Crystal, Symmetry, Functional, Theoretical smallest direct gap [eV], measured
InGaP2, P3m1, HSE06@PBE, 1.345, "Ga0.5In0.5P (alloy, F-43m): band gap = 1.9 eV (298 K, direct, random alloy (disordered Ga/In))"